formula, space group, functional, remark, result
Fe2SiS4, Pnma, r2SCAN, -, enthalpy of formation -0.6 eV per atom
tetragonal ScNi2B2, "I4/mmm, No. 139", r2SCAN, -, elastic stiffness C11 302 GPa; elastic stiffness C12 188 GPa; elastic stiffness C13 150 GPa; elastic stiffness C33 365 GPa; elastic stiffness C44 158 GPa; elastic stiffness C66 176 GPa
hexagonal Ta3CrB8, "P6/mmm, No. 191", r2SCAN, -, modulus of the Cr atomic spin moment with SO coupling 2.40 μ_B
rhombohedral Zr2(PO4)3, "R-3c, No. 167", r2SCAN, "metallic, and in good metals electrons carry most of the heat", Pugh's ratio B/G 2.65; longitudinal elastic wave velocity (v_l) 6.76 km/s; transverse sound velocity 3.39 km/s; Debye-averaged speed of sound 3.80 km/s; θ_Debye 453 K; minimum lattice thermal conductivity κ_min 1.2 W/mK